Simulation summary

Calculations on (CH₃)₂NNH₂* dissociation into N(CH₃)₂* and NH₂* on Ir(111) with harmonic transition-state theory on r2SCAN+rVV10//rev-vdW-DF2 (remark: the same calculation in rev-vdW-DF2 missed its lab check on barriers) yield a log₁₀ of the forward rate constant kf (s⁻¹) at 200 °C of 10.6, a log₁₀ of the forward rate constant kf (s⁻¹) at 300 °C of 11.0, a log₁₀ of the forward rate constant kf (s⁻¹) at 400 °C of 11.3, a log10 of the site-normalized backward rate constant in s⁻¹ at unit coverages, 300 °C of 1.9 and a log10 of the reaction probability per gas-surface collision at 300 °C of 0.0.

With harmonic transition-state theory on r2SCAN+rVV10//rev-vdW-DF2, we obtain for the reaction Si(CH3)3(N(C(CH3)(NCH3))(CH3))* → Si(CH3)2(N(C(CH3)(NCH3))(CH3))* + CH3* on Cu(111) (remark: the same calculation in rev-vdW-DF2 missed its lab check on barriers) a log₁₀ of the forward rate constant kf (s⁻¹) at 200 °C of -3.6, a log₁₀ of the forward rate constant kf (s⁻¹) at 300 °C of -1.0, a log₁₀ of the forward rate constant kf (s⁻¹) at 400 °C of 0.9, a log10 of the site-normalized backward rate constant in s⁻¹ at unit coverages, 300 °C of -1.3 and a log10 of the reaction probability per gas-surface collision at 300 °C of -9.5.

With harmonic transition-state theory on r2SCAN+rVV10//rev-vdW-DF2, we obtain for the reaction Zn(C2H5)2F* + RuOF3* → RuO(C2H5)F3* + Zn(C2H5)F* on Ru(0001) (remark: the same calculation in rev-vdW-DF2 missed its lab check on barriers; further bonds break past the saddle) a log10 of the forward rate constant in s⁻¹ at 200 °C, per site at unit coverages of 3.8, a log10 of the forward rate constant in s⁻¹ at 300 °C, per site at unit coverages of 5.3, a log10 of the forward rate constant in s⁻¹ at 400 °C, per site at unit coverages of 6.4 and a log10 of the site-normalized backward rate constant in s⁻¹ at unit coverages, 300 °C of 4.2.

With harmonic transition-state theory on optB88-vdW//rev-vdW-DF2, we obtain for the surface reaction CH₂CHCH₂O_ads → CH₂CHCHO_ads + H_ads on single-crystal Rh(111) (remark: the same calculation in rev-vdW-DF2 missed its lab check on barriers) a log₁₀ of the forward rate constant kf (s⁻¹) at 200 °C of 11.3, a log₁₀ of the forward rate constant kf (s⁻¹) at 300 °C of 11.6, a log₁₀ of the forward rate constant kf (s⁻¹) at 400 °C of 11.9 and a log10 of the site-normalized backward rate constant in s⁻¹ at unit coverages, 300 °C of 5.5.

Calculations on the reaction MoO(OH)* → MoO2* + H* on Mo(321) with harmonic transition-state theory on rev-vdW-DF2 (remark: this method missed its lab check on barriers) yield a log₁₀ of the forward rate constant kf (s⁻¹) at 200 °C of 10.2, a log₁₀ of the forward rate constant kf (s⁻¹) at 300 °C of 10.6, a log₁₀ of the forward rate constant kf (s⁻¹) at 400 °C of 11.0 and a log10 of the site-normalized backward rate constant in s⁻¹ at unit coverages, 300 °C of -1.9.

Calculations on dissociation of adsorbed SiF₂I into SiFI* and F* on Si-terminated TaSi₂(101̄2) with harmonic transition-state theory on optB88-vdW//rev-vdW-DF2 (remark: the same calculation in rev-vdW-DF2 missed its lab check on barriers) yield a log₁₀ of the forward rate constant kf (s⁻¹) at 200 °C of 6.4, a log₁₀ of the forward rate constant kf (s⁻¹) at 300 °C of 7.5, a log₁₀ of the forward rate constant kf (s⁻¹) at 400 °C of 8.3 and a log10 of the site-normalized backward rate constant in s⁻¹ at unit coverages, 300 °C of 11.7.

Calculations on the dissociation step *CCC → *C2 + *C on the (100) facet of CoSi terminated by both Co and Si with harmonic transition-state theory on RPBE//rev-vdW-DF2 yield a log₁₀ of the forward rate constant kf (s⁻¹) at 200 °C of 0.1, a log₁₀ of the forward rate constant kf (s⁻¹) at 300 °C of 2.4 and a log₁₀ of the forward rate constant kf (s⁻¹) at 400 °C of 4.0.

Calculations on dissociation of adsorbed SiH₂I into SiHI* and H* on Si-terminated Mo₅Si₃(110) with harmonic transition-state theory on RPBE//rev-vdW-DF2 yield a log₁₀ of the forward rate constant kf (s⁻¹) at 200 °C of 5.8, a log₁₀ of the forward rate constant kf (s⁻¹) at 300 °C of 7.1, a log₁₀ of the forward rate constant kf (s⁻¹) at 400 °C of 8.1 and a log10 of the site-normalized backward rate constant in s⁻¹ at unit coverages, 300 °C of 6.0.